Simulation summary

- stishovite (silicon dioxide) (P4₂/mnm), F-on-O substitution (FO), 25% F: DFT-r2SCAN (remark: doubtful) net spin moment of the cell 0.200 μB, largest spin moment on one atom 0.029 μB